At the HSE06 level, Co on Si's site in amorphous Si3N4 (mean over sites) (remark: this method failed its lab check in oxides; a learned potential made the glass) shows an effective on-site correlation energy U at charge -2 of 2.51 eV.